Simulation summary

Within r²SCAN+rVV10//rev-vdW-DF2, RhCl(PF3)2* + BH2* → Rh(PF3)2* + BH2Cl* on Rh(100) (remark: this method puts whole depositions too far uphill; a bond is so stretched that an adsorbate may be little more than its pieces; a ligand is bound by another atom than usual) is found to have a ΔE_rxn (species adsorbed separately) of 0.94 eV.
Within r²SCAN+rVV10//rev-vdW-DF2, the reaction HCOOH* → HCOO* + H* on Ir(111) precovered with 1.9 (MeCp) per nm² (1.61 nm² cell) (remark: not checked against measurements) is found to have a ΔE_rxn (species adsorbed separately) of -0.81 eV.
SiH3Cl* dissociation to SiH3* + Cl* on the (111) face of Si-terminated CoSi2 carrying 0.7 diisopropyl-diazabutadiene per nm² (1.49 nm² cell, iPr-dad: 1,4-diisopropyl-1,4-diazabutadiene) was studied in r²SCAN+rVV10//rev-vdW-DF2 (remark: not checked against measurements), where its ΔE_rxn (species adsorbed separately) equals -1.04 eV.
Within r²SCAN+rVV10//rev-vdW-DF2, HCHO* → HCO* + H* on Ru(0001) precovered with 1.3 dmpd nm⁻² (1.59 nm² cell, dmpd: 2,4-dimethylpentadienyl) (remark: not checked against measurements; an adsorbed state may be short-lived) is found to have a ΔE_rxn (species adsorbed separately) of -0.38 eV.
Within RPBE//rev-vdW-DF2, the reaction AlH(CH3)2* → Al(CH3)2* + H* on Al-terminated θ-CuAl2(001) precovered with 1.1 iPr-amd per nm² (1.83 nm² cell, iPr-amd: N,N'-diisopropylacetamidinate) (remark: this method puts whole depositions too far uphill) is found to have a ΔE_rxn (species adsorbed separately) of 0.25 eV.
the reaction Ni(tmeda)Cl2* + Al(C2H5)3* → Ni(tmeda)Cl* + Al(C2H5)3Cl* on Al-terminated NiAl(100) (tmeda: tetramethylethylenediamine) was studied in optB88-vdW//rev-vdW-DF2 (remark: this method puts whole depositions too far uphill), where its ΔE_rxn (species adsorbed separately) equals -0.29 eV.